CaZnSn2 (P4/nmm); DFT-r2SCAN; net magnetization 0.0 μ_B/atom
RhSiSe3Cl (Cmc21); r2SCAN+rVV10; net magnetization 0.0 μ_B/atom
CuNiRu2O6 (P-1); r2SCAN+U; net magnetization 0.1 μ_B/atom
MoP2 (Pnnm); r2SCAN+rVV10; net magnetization 0.0 μ_B/atom
PtGa2SiS6 (P-4); r2SCAN+rVV10; net magnetization 0.0 μ_B/atom
NdMn2Si2 (I4/mmm); DFT-r2SCAN (remark: 4f moments left out); net magnetization 0.0 μ_B/atom [measured: saturation moment per atom 1.03 μB (ThCr2Si2 type, powder, 4.2 K, at 20 kOe, Faraday method)]
BaNiTiO4 (Pmc2_1); r2SCAN+U; net magnetization 0.0 μ_B/atom
MgAu2S2 (I4_1/amd); r2SCAN+rVV10; net magnetization 0.0 μ_B/atom
Ni2CdPb (Fm-3m); r2SCAN+rVV10; net magnetization 0.0 μ_B/atom
Hg3Ti6N5 (P6_3/mmc); DFT-r2SCAN; net magnetization 0.0 μ_B/atom
Ba2BiCoO5 (I4/mmm); r2SCAN+U; net magnetization 0.0 μ_B/atom
Sr4CaSi2 (C2/m); DFT-r2SCAN (remark: the magnetic order is undecided); net magnetization 0.0 μ_B/atom
HfSi6 (Pmma); DFT-r2SCAN; net magnetization 0.0 μ_B/atom
TiP (I4_1md); r2SCAN+rVV10 (remark: the magnetic order is undecided); net magnetization 0.4 μ_B/atom
BiAsS3 (P21); r2SCAN+rVV10; net magnetization 0.0 μ_B/atom
Rb2NiAs2 (Cmcm); DFT-r2SCAN; net magnetization 0.0 μ_B/atom
PdCuSb2 (P-3m1); r2SCAN+rVV10; net magnetization 0.0 μ_B/atom
NiSe (P2_1/c); DFT-r2SCAN; net magnetization 0.0 μ_B/atom
Ni2IrO5 (P-1); r2SCAN+U; net magnetization 0.3 μ_B/atom
CoNiPd2 (P2/m); DFT-r2SCAN; net magnetization 0.8 μ_B/atom
MgZn2Be2Te5 (P222_1); r2SCAN+rVV10; net magnetization 0.0 μ_B/atom
BaNi2SiO6 (P-1); r2SCAN+U (remark: the magnetic order is undecided); net magnetization 0.1 μ_B/atom
Zr3Nb4N8 (Cm); DFT-r2SCAN; net magnetization 0.0 μ_B/atom
AlHf2O3 (Pmmn); DFT-r2SCAN; net magnetization 0.0 μ_B/atom